First-principles data

formula & system & theory & remark & shortest bond length W-W [Å] & longest bond length W-W [Å] & bond length W-O (to the adsorbate) [Å] & bond length W-N (to the adsorbate) [Å] \\
\hline
clean W(110) & surface W atom (bonded to 10 W, and to O and N of the adsorbate; 0.1 Å above the adsorbate-free surface's top heavy atom) beside intact adsorbed NO, coverage 0.88 per nm² & r2SCAN+rVV10 & at best metastable, as a reacted form is lower & 2.73 & 3.19 & 1.96 & 2.22 \\